DFT results

[HSE12] Sn2MnO2Cl2, ultrathin sheet: E_vac − E_VBM = 6.65 eV
[HSE06] tetragonal Ga2InAs2Sb (100) surface [I-4m2, #119], slab thickness = 4.2 Å: E_vac − E_VBM = 5.25 eV
[GGA-PBEsol] tetragonal Ga2GeS (110) surface [I-42d, #122], slab thickness = 11.9 Å: E_vac − E_VBM = 4.90 eV
[HSE12s] TaTi2O6 [P-31m], (11-20) surface, 9.9 Å film (remark: doubtful: this k-mesh is coarse for a metal): E_vac − E_VBM = 5.54 eV
[HSE06] Na3H2I, film, in (100) orientation,, thickness ≈ 9 Å, indices referred to the ordered cell, Rb substituted for the outermost Na: E_vac − E_VBM = 4.20 eV
[r²SCAN] tetragonal In2BaTe4 (101) surface [P4/nbm, #125], slab thickness = 8.1 Å: E_vac − E_VBM = 5.38 eV
[HSEsol] trigonal Be2LiNaP2 (11-20) surface [P-3m1, #164], slab thickness = 9.1 Å: E_vac − E_VBM = 5.03 eV
[WC] orthorhombic ZnMg2O3 (010) surface [Cmmm, #65], slab thickness = 12.7 Å: E_vac − E_VBM = 4.49 eV
[GGA-PBEsol] orthorhombic Sn2Ge3SeTe4 (100) surface [Imm2, #44], slab thickness = 8.4 Å: E_vac − E_VBM = 4.40 eV
[r²SCAN] TlCoBiCl6 [P312], (11-20) surface, 10.0 Å film (remark: doubtful: the cell isn't fully relaxed): E_vac − E_VBM = 6.23 eV
[LDA] cubic BNbO4 (110) surface [F-43m, #216], slab thickness = 5.4 Å: E_vac − E_VBM = 5.49 eV
[HSE06] trigonal Y2Cs2S3Te (11-20) surface [P3m1, #156], slab thickness = 10.3 Å: E_vac − E_VBM = 3.99 eV
[HSE06] Cd2In2O5 [R3m], (11-20) surface, 7.1 Å film: E_vac − E_VBM = 6.51 eV
[HSE06] orthorhombic potassium tin tribromide (KSnBr3) [Cmcm, #63], (100) facet, slab thickness = 6.4 Å: E_vac − E_VBM = 4.57 eV
[rMS-RPBEl] monoclinic Sb4S3Te3 [P2/m, #10], ultrathin sheet, 1 layer thick: E_vac − E_VBM = 4.82 eV
[GGA-PBEsol] Sn2TiS6, ultrathin sheet: E_vac − E_VBM = 6.68 eV